CuKP in No. 194 was studied in r2SCAN+rVV10, where its formation enthalpy equals -0.31 eV per atom.